According to transition-state theory on optB88-vdW//r2SCAN+rVV10 (no better than guessing on published processes), the initial uptake of tetrakis(dimethylamido)hafnium after the inhibitor isopropanol (100 Pa; a full layer wherever it stays) on bare W(110) against amorphous Si3N4 having 4.3 NH2 and 4.3 NH sites per nm² (10 Pa precursor partial pressure) (remark: r2SCAN+rVV10 missed its lab check on sticking probabilities; first steps on ideal surfaces, not a film's selectivity; one patch of a glass that a learned potential made; the slab has a lower form; this approach missed its lab check on selectivity; uptake on Si3N4 is rough; uptake on W(110) may be too low) has a log10 of the W(110)/Si3N4 uptake rate ratio at 150 °C of -18.3, a log10 of the W(110)/Si3N4 uptake rate ratio at 250 °C of -15.2 and a log10 of the W(110)/Si3N4 uptake rate ratio at 350 °C of -12.7.